Computed values

DFT-PBEsol gives A15 Nb3Ga an energy of formation of -0.22 eV/atom.
DFT-r2SCAN predicts that Y3ZnN in Cmcm has an energy of formation of -0.91 eV/atom.
DFT-r2SCAN gives Mg2Ga in R32 an energy of formation of -0.04 eV/atom. When Mg2Ga (P-62c) is measured, the formation enthalpy is -27.2 kJ/mol (derived from measured fusion and liquid mixing enthalpies, fusion and mixing calorimetry).
SCAN gives Al5PAs4 in Imm2 (remark: doubtful: it includes the strain energy of another functional's geometry) an energy of formation of -0.63 eV/atom.
r2SCAN+D3(BJ) gives Sn2BiSbSe6 in R3 an energy of formation of -0.32 eV/atom.
DFT-r2SCAN predicts that Sc4PtCu2Ga in R-3m has an energy of formation of -0.69 eV/atom.
DFT-PBEsol predicts that CsPbAs in R3m (remark: doubtful: it relaxed to a cell whose proportions differ from the given one's by over 8%) has an energy of formation of -0.34 eV/atom.
DFT-r2SCAN gives FeNi4Al in C2/m (remark: doubtful: it includes the strain energy of another functional's geometry) an energy of formation of -0.23 eV/atom.
DFT-r2SCAN gives Y4Co2NiGa in Pmm2 an energy of formation of -0.28 eV/atom.
DFT-r2SCAN predicts that LaPdHg in P-62m has an energy of formation of -0.79 eV/atom.
DFT-HSE06 predicts that Hf3Zr2TaN6 in P3m1 has an energy of formation of -1.66 eV/atom.
DFT-PBEsol predicts that K2PtBr4 in P4/mmm has an energy of formation of -1.23 eV/atom. In the lab, it shows a formation enthalpy of -915 kJ/mol (298 K).